PBEsol ΔSCF on r²SCAN+rVV10 geometries run on clean Ir(111) surface, surface Ir atom (bonded to 9 Ir, and to Ta of the adsorbate; 0.1 Å above the adsorbate-free surface's top heavy atom) beside intact adsorbed Ta(NtBu)(NEt2)3, coverage 0.63 × 10¹⁴ cm⁻² (remark: its lab check passed, but had no case like this) finished: core-level Ir 4f7/2 binding energy (from the Fermi level, calibrated to one measured line) = 60.44 eV, core-level Ir 4f7/2 binding-energy shift (relative to the substrate's own line) = -0.37 eV